Computed values

Q: What does PBEsol give for AuPtLa2 (space group Amm2)?
A: The cell length a is 4.601 angstrom, the unit-cell edge length b is 3.945 angstrom and the cell parameter along the c axis is 11.19 angstrom.

Q: What does LDA give for Co2NbScSb2 (space group R3m)?
A: The cell length a is 4.165 angstrom, the cell parameter along the c axis is 20.36 angstrom, the crystallographic density Dx is 8.130 g/cm^3, the average distance from each atom to its closest neighbor is 2.497 angstrom and the minimum atomic pair distance r_min is 2.416 angstrom.

Task: estimate the r2SCAN result for substitutional Ge on the Sb site in AgRbCsSbCl6 (space group F-43m) (1 out of 4).
Answer: cell length a 10.56 angstrom and relative change in volume per atom -2.574 %

Q: What does LDA give for Zn3Hg2CdTe6 (space group P3m1)?
A: The cell length a is 4.393 angstrom and the cell parameter along the c axis is 21.69 angstrom.

Task: estimate the PBEsol result for GaIn4As4Sb (space group R3m).
Answer: cell length a 4.309 angstrom, cell parameter along the c axis 52.71 angstrom, crystallographic density Dx 5.585 g/cm^3, average distance from each atom to its closest neighbor 2.600 angstrom and minimum atomic pair distance r_min 2.455 angstrom

In experiments on unstrained ZnF2 (rutile, P42/mnm), a = 4.72, c = 3.14 Å.
Q: What does PBE give for rutile ZnF2 (space group P42/mnm) (under +1.6% of biaxial strain in the (001) plane)?
A: The cell length a is 4.880 angstrom and the cell parameter along the c axis is 3.131 angstrom.

Task: estimate the PBE+D3(BJ) result for HfSSe (space group P-3m1).
Answer: cell length a 3.657 angstrom, cell parameter along the c axis 23.69 angstrom, crystallographic density Dx 7.009 g/cm^3, average distance from each atom to its closest neighbor 2.579 angstrom and average spacing between neighboring layers 5.922 angstrom

Q: What does r2SCAN give for substitutional Te on the Sb site (site 3 of 6) in AlGa2Sb3 (space group Cm) (16.7% Te-doped)?
A: The cell length a is 22.54 angstrom, the unit-cell edge length b is 4.435 angstrom, the cell parameter along the c axis is 7.546 angstrom, the mean dopant–neighbour distance over the 4 closest atoms is 2.765 angstrom and the relative change in volume per atom is 2.414 %.

Q: What does r2SCAN give for Cd4S3Se (space group P3m1)?
A: The cell length a is 4.210 angstrom and the cell parameter along the c axis is 13.71 angstrom.

Q: What does r2SCAN give for P substituting for O (1-fold site) in Pb2CuTeO6 (space group I4/m) (1 in 30)?
A: The cell length a is 5.504 angstrom, the cell parameter along the c axis is 8.945 angstrom, the average distance from the impurity site to its closest neighbour is 2.317 angstrom and the relative change in volume per atom is 4.615 %.

Task: estimate the PBEsol result for Cu substituting for Zn (site 2 of 2) in MgZnO2 (space group P3m1) (1 in 8).
Answer: cell length a 3.261 angstrom, cell parameter along the c axis 10.29 angstrom, mean dopant–neighbour distance over the 4 closest atoms 1.988 angstrom and relative change in volume per atom -0.184 %

Q: What does PBEsol give for substitutional In on the Si site in Al2SrSi2 (space group P-3m1) (1 out of 12)?
A: The cell length a is 4.196 angstrom, the cell parameter along the c axis is 7.403 angstrom, the mean dopant–neighbour distance over the 4 closest atoms is 2.706 angstrom and the relative change in volume per atom is 1.888 %.